DFT results

r²SCAN+U and HSE06 gives monoclinic VP₂O₇ (P2₁) a C11 of 185 GPa, a C12 of 50.7 GPa, a C13 of 48.6 GPa, a C22 of 111 GPa, a C23 of 74.0 GPa and a C33 of 109 GPa.
DFT (r2SCAN) gives Ag2HgGeSeS3 (Cm) a C46 of 0.4 GPa.
r²SCAN+U+rVV10 and HSE06 predicts that monoclinic NH₄VO(PO₄)·H₂O (P2₁) has a C44 of 16.6 GPa, a C55 of 10.2 GPa, a C66 of 15.3 GPa, a C15 of -4.1 GPa, a C25 of -1.0 GPa and a C35 of -0.1 GPa.
r²SCAN and HSE06 gives Al3CrS6 (R3) a C15 of -2.2 GPa.
DFT (r2SCAN) predicts that orthorhombic Cu₂HgSiSe₄ (Pmn2₁) has a C44 of 21.0 GPa, a C55 of 22.7 GPa and a C66 of 24.1 GPa.
r²SCAN and HSE06 gives trigonal lanthanum iron tin sulfide La₆FeSn₂S₁₄ (P3) a C15 of -0.8 GPa.
DFT (r2SCAN) predicts that tetragonal MgGeN₂ (I4̄2d) has a C11 of 257 GPa, a C12 of 104 GPa, a C13 of 141 GPa, a C33 of 193 GPa, a C44 of 146 GPa and a C66 of 110 GPa.
r²SCAN+rVV10 and r²SCAN gives monoclinic CaHPO₄·2H₂O (Cc) a C44 of 19.4 GPa, a C55 of 28.9 GPa, a C66 of 13.1 GPa, a C15 of -3.7 GPa, a C25 of -2.4 GPa and a C35 of -7.9 GPa.
DFT (r2SCAN) predicts that orthorhombic yttrium copper tin sulfide YCuSnS₃ (Ama2) has a C44 of 28.2 GPa, a C55 of 28.4 GPa and a C66 of 9.8 GPa.
r²SCAN+rVV10 and r²SCAN predicts that monoclinic In₃AsP₂ (Cc) has a C44 of 28.1 GPa, a C55 of 28.0 GPa, a C66 of 35.6 GPa, a C15 of 10.7 GPa, a C25 of -10.7 GPa and a C35 of -0.1 GPa.
DFT (r2SCAN) gives polar orthorhombic HfO₂ (Pca2₁) a C11 of 391 GPa, a C12 of 149 GPa, a C13 of 112 GPa, a C22 of 419 GPa, a C23 of 134 GPa and a C33 of 411 GPa.
r²SCAN+U and HSE06 gives monoclinic manganese iron vanadium oxide MnFeV₄O₁₂ (C2) a C11 of 103 GPa, a C12 of 44.7 GPa, a C13 of 39.7 GPa, a C22 of 81.9 GPa, a C23 of 34.3 GPa and a C33 of 110 GPa.
r²SCAN+rVV10 and r²SCAN gives KYGeS4 (P21) a C44 of 9.9 GPa, a C55 of 15.0 GPa, a C66 of 17.9 GPa, a C15 of -9.5 GPa, a C25 of 0.0 GPa and a C35 of 0.6 GPa.
r²SCAN+rVV10 and r²SCAN gives hexagonal sodium strontium arsenide NaSrAs (P6̄2m) a C11 of 72.8 GPa, a C12 of 18.3 GPa, a C13 of 20.3 GPa, a C33 of 87.0 GPa and a C44 of 32.8 GPa.
r²SCAN+rVV10 and r²SCAN predicts that YAgBi2S5 (Cmc21) has a C11 of 95.6 GPa, a C12 of 17.6 GPa, a C13 of 23.4 GPa, a C22 of 29.4 GPa, a C23 of 22.4 GPa and a C33 of 45.4 GPa.
r²SCAN+rVV10 and r²SCAN gives tetragonal silver magnesium indium telluride AgMg₂InTe₄ (I4̄2m) a C11 of 52.0 GPa, a C12 of 36.5 GPa, a C13 of 35.9 GPa, a C33 of 50.2 GPa, a C44 of 18.3 GPa and a C66 of 18.8 GPa.